orthorhombic Ag2SiO3 [P212121, No. 19] / HSE06 / calculated energy band gap: 1.77 eV